Computed values

| Compound | Case | Functional | Result |
|---|---|---|---|
| clean W(110) surface | reaction Ru(tmm)(CO)3 → Ru(tmm)(CO)2* + CO* (Ru(tmm)(CO)3 = tricarbonyl(trimethylenemethane)ruthenium) at a full inhibitor layer of aniline (bound by aniline → C6H6N* + ½ H2; 2.7 per nm²), supercell area of 1.48 nm² | r2SCAN+rVV10 | d(Ru–C) of the reacting pair at the TS 2.81 Å; d(Ru–W) of the reacting pair at the TS 4.39 Å; d(C–W) of the reacting pair at the TS 2.66 Å |
| bare TiN(100) | reaction RuCpEt(CO)2 → Ru(C5H5)Et(CO)* + CO* (RuCpEt(CO)2 = dicarbonyl(cyclopentadienyl)(ethyl)ruthenium) at a full inhibitor layer of acetic acid (bound by AcOH → C2H3O2* + ½ H2; 5.6 per nm²), less one molecule per cell,, 1.78 nm² cell | r2SCAN+rVV10 | d(Ru–C) of the reacting pair at the TS 2.87 Å; d(C–Ti) of the reacting pair at the TS 2.13 Å |